| compound | symmetry | system | functional | remark | result |
|---|---|---|---|---|---|
| tetragonal Pt$_{2}$Si (diplatinum silicide) | I4/mmm, No. 139 | r2SCAN-relaxed structure | LAK + Boltzmann transport with a constant mean free path | the same calculation in r2SCAN missed its lab check; the mean Hall coefficient's sign depends on the scattering that is assumed; so anisotropic that a polycrystal's value can lie far from the mean | ordinary weak-field Hall coefficient at 295 K (negative if electron-like) (field along a) -0.305 ×10⁻¹⁰ m³/C; ordinary weak-field Hall coefficient at 295 K (negative if electron-like) (field along c) 0.834 ×10⁻¹⁰ m³/C; ordinary weak-field Hall coefficient at 295 K (negative if electron-like) (averaged over directions) 0.075 ×10⁻¹⁰ m³/C |
| a single Cu adatom on Cu(111) with Pb in a quarter of its top layer | - | - | transition-state theory on r2SCAN+rVV10 | not checked against measurements; the added element's arrangement is assumed | rate per path of hopping in the easiest direction (25 °C) 7800 s⁻¹; rate per path of hopping in the easiest direction (100 °C) 400000 s⁻¹; rate per path of hopping in the easiest direction (250 °C) 3.6e+07 s⁻¹; rate per path of hopping in the easiest direction (400 °C) 4.3e+08 s⁻¹ |